Computed values

At the r²SCAN+rVV10 level, ordered Na1.5Li0.5PaTe3 in C2/m shows a formation energy of -1.15 eV per atom.

At the r²SCAN level, YCuSi2 in P21/m shows a formation energy of -0.61 eV per atom.

At the r²SCAN level, Na2Hg(CO3)2 in R-3 shows a formation energy of -1.48 eV per atom.

At the r²SCAN level, Hf4FeCoP2 in Pm shows a formation energy of -0.85 eV per atom.

At the r²SCAN level, Ho8CoIn3 in P63mc shows a formation energy of -0.44 eV per atom.

According to r²SCAN+rVV10, BaIn2As in P4mm has a formation energy of -0.69 eV per atom.

According to r²SCAN+rVV10, CdH10C8O12 in P-1 has a formation energy of -0.83 eV per atom.

According to r²SCAN, Sr2PdAu2 in C2/m has a formation energy of -0.75 eV per atom.

At the r²SCAN level, TmFe4B in P6/mmm shows a formation energy of -0.20 eV per atom.

According to r²SCAN, NiIr in C2/m has a formation energy of 0.03 eV per atom.

At the r²SCAN level, La2Pd3PtSb4 in P-4m2 shows a formation energy of -0.95 eV per atom.

At the r²SCAN level, BaInGa3 in I4mm shows a formation energy of -0.48 eV per atom.